Simulation summary

Crystal  Symmetry  experiment  Functional  Result
CaLaC4  I41/amd  -  r²SCAN  magnetic moment 0.00 μB/atom
GaSb  -  density 5.619 g/cm³ (single crystal, 293 K), cohesive energy 139 kcal/mol (four-coordinate structure)  r2SCAN+rVV10  density 5.59 g/cm³; energy above competing phases -206 meV/atom; cohesive energy 3.12 eV/atom